Computed values

GGA-PBEsol gives ZnSrSi (P6_3/mmc, No. 194) an average volume per atom of 23.1 Å3/atom.